Simulation summary

MoGeSi (I4mm), -2% isotropic strain within the (001) plane by GGA-PBE => density of states within about 0.2 eV of the Fermi level 0.165 states/eV per atom, mean Fermi velocity 4.373 10⁵ m/s, energy relative to the unstrained cell 15.80 meV/atom, mean in-plane stress, positive in tension -8.969 GPa